| compound | symmetry | case | method | remark | result |
|---|---|---|---|---|---|
| tetragonal Ra<sub>2</sub>TeF<sub>2</sub>(100) | I4/mmm | 4.4 Å film | r2SCAN+D3(BJ)-ATM | - | surface energy 0.53 J/m² |
| tetragonal CuTi<sub>4</sub>InSe<sub>8</sub> | I-4m2 | - | r²SCAN | - | density of states within about 0.4 eV of the Fermi level 0.485 states/eV per atom; spin polarisation near the Fermi level 85.08 %; largest spin moment on one atom 0.846 μB |
| Ba2Ga3Ge | P6/mmm | - | HSE | - | energy of formation -0.58 eV per atom |
| tetragonal Ca<sub>2</sub>AlO<sub>4</sub> | I4/mmm | neutral oxygen monovacancy (next to 2 Al), 35-atom cell, from the pure elements | HSE | doubtful: it includes the strain energy of another functional's geometry | defect formation energy -2.13 eV |